Computed values

SbNSe (No. 14), under biaxial strain of -1% in the (001) plane
functional: r²SCAN+D3(BJ)
calculated energy gap: 1.1 eV